Computed values

[r²SCAN] ZB GaAs, In_Ga-In_Ga associate: E_bind for In_Ga^0 + In_Ga^0 -> (In_Ga–In_Ga)^0 (positive if bound) = -0.02 eV
[r²SCAN] HfO2 [Pca21, orthorhombic], Y_Hf-Y_Hf associate: E_bind for Y_Hf^0 + Y_Hf^0 -> (Y_Hf–Y_Hf)^0 (positive if bound) = 0.01 eV, E_bind for Y_Hf^1- + Y_Hf^1- -> (Y_Hf–Y_Hf)^2- (positive if bound) = -0.14 eV
[r²SCAN] HfZrO4 [Pc, monoclinic], Y_Hf-Y_Hf associate, ordered alloy structure (remark: the host may rearrange around Y_Hf–Y_Hf(+2); the host may rearrange around Y_Hf(+1)): E_bind for Y_Hf^1+ + Y_Hf^1+ -> (Y_Hf–Y_Hf)^2+ (positive if bound) = -0.25 eV
[HSE06] anatase TiO2 [I41/amd, tetragonal], Va_O-H_i associate (remark: the atom fills the vacancy): E_bind for EF at the CBM (positive if bound) = 0.80 eV, E_bind for neutral defects (positive if bound) = 0.80 eV